compound; system; method; remark; result
Nb substituting for Ti in amorphous TiN; mean of the per-site values; PBEsol on r²SCAN geometries; "not checked against measurements; a learned potential made the glass; sites were chosen for an easy hop of the host's atom"; migration barrier into a neighboring Ti vacancy 2.22 eV
Cu substituting for Ti in amorphous Ti₄₂Si₈N₅₀; mean of the per-site values; RPBE on r²SCAN geometries; "not checked against measurements; a learned potential made the glass; other atoms move most in some hops; some hops end in hardly any well; sites were chosen for an easy hop of the host's atom"; migration barrier into a neighboring Ti vacancy 0.38 eV
Ir substituting for Ti in amorphous TiN; mean of the per-site values; RPBE on r²SCAN geometries; "not checked against measurements; a learned potential made the glass; some hops don't start from their lowest state; sites were chosen for an easy hop of the host's atom"; migration barrier into a neighboring Ti vacancy 0.47 eV
Sn substituting for Ti in amorphous TiSi; mean of the per-site values; RPBE on r²SCAN geometries; "not checked against measurements; a learned potential made the glass; other atoms move most in some hops; some hops end in hardly any well; sites were chosen for an easy hop of the host's atom"; migration barrier into a neighboring Ti vacancy 0.30 eV
Rh substituting for Ti in amorphous TiSi; mean of the per-site values; RPBE on r²SCAN geometries; "not checked against measurements; a learned potential made the glass; some hops don't start from their lowest state; sites were chosen for an easy hop of the host's atom"; migration barrier into a neighboring Ti vacancy 0.69 eV
Au substituting for Ti in amorphous Ti₄₂C₁₇N₄₁; mean of the per-site values; PBEsol on r²SCAN geometries; "not checked against measurements; a learned potential made the glass; some hops don't start from their lowest state; only 2 sites gave a value; sites were chosen for an easy hop of the host's atom"; migration barrier into a neighboring Ti vacancy 0.16 eV
Al substituting for Ti in amorphous TiB₂; mean of the per-site values; DFT (r2SCAN); "not checked against measurements; a learned potential made the glass; other atoms move most in some hops; some hops end in hardly any well; sites were chosen for an easy hop of the host's atom"; "migration barrier into a neighboring Ti vacancy 0.80 eV; vacancy-mechanism activation energy referenced to Ti self-diffusion, ΔEm − Eb with Eb positive for attraction -1.02 eV"
Ru substituting for Ti in amorphous Ti₃₈B₂₅N₃₇; mean of the per-site values; DFT (r2SCAN); "not checked against measurements; a learned potential made the glass; the electronic state varies in some hops; sites were chosen for an easy hop of the host's atom"; migration barrier into a neighboring Ti vacancy 2.04 eV
Pt substituting for Ti in amorphous TiN; mean of the per-site values; PBEsol on r²SCAN geometries; "not checked against measurements; a learned potential made the glass; sites were chosen for an easy hop of the host's atom"; migration barrier into a neighboring Ti vacancy 0.39 eV
Mo substituting for Ti in amorphous TiN; mean of the per-site values; PBEsol on r²SCAN geometries; "not checked against measurements; a learned potential made the glass; the electronic state varies in some hops; sites were chosen for an easy hop of the host's atom"; "migration barrier into a neighboring Ti vacancy 1.97 eV; vacancy-mechanism activation energy referenced to Ti self-diffusion, ΔEm − Eb with Eb positive for attraction 0.50 eV"
Cu substituting for Ti in amorphous TiSi; mean of the per-site values; PBEsol on r²SCAN geometries; "not checked against measurements; a learned potential made the glass; other atoms move most in some hops; sites were chosen for an easy hop of the host's atom"; migration barrier into a neighboring Ti vacancy 0.16 eV
Sb substituting for Ti in amorphous Ti₄₂C₁₇N₄₁; mean of the per-site values; DFT (r2SCAN); "not checked against measurements; a learned potential made the glass; other atoms move most in some hops; sites were chosen for an easy hop of the host's atom"; migration barrier into a neighboring Ti vacancy 0.96 eV
P substituting for Ti in amorphous Ti₄₂C₁₇N₄₁; mean of the per-site values; RPBE on r²SCAN geometries; "not checked against measurements; a learned potential made the glass; sites were chosen for an easy hop of the host's atom"; migration barrier into a neighboring Ti vacancy 1.47 eV
Sn substituting for Ti in amorphous Ti₄₂Si₈N₅₀; mean of the per-site values; DFT (r2SCAN); "not checked against measurements; a learned potential made the glass; sites were chosen for an easy hop of the host's atom"; migration barrier into a neighboring Ti vacancy 0.56 eV
Y substituting for Ti in amorphous Ti₄₂C₁₇N₄₁; mean of the per-site values; PBEsol on r²SCAN geometries; "not checked against measurements; a learned potential made the glass; some hops end in hardly any well; sites were chosen for an easy hop of the host's atom"; migration barrier into a neighboring Ti vacancy 0.63 eV
Ru on Ti's site in amorphous Ti42Si8N50; mean over sites; RPBE on r²SCAN geometries; "not checked against measurements; a learned potential made the glass; some hops don't start from their lowest state; the electronic state varies in some hops; sites were chosen for an easy hop of the host's atom"; migration barrier into a neighboring Ti vacancy 1.06 eV